DFT results

Within HSE06, chromium at the zinc position in cubic zinc(II) sulfide is found to have a nearest-neighbour Cr–S distance, charge state +1 of 2.30 Å, a Δr(Cr) from the lattice site, q = +1 of 0.09 Å, a nearest-neighbour Cr–S distance, charge state -1 of 2.42 Å and a Δr(Cr) from the lattice site, q = -1 of 0.01 Å.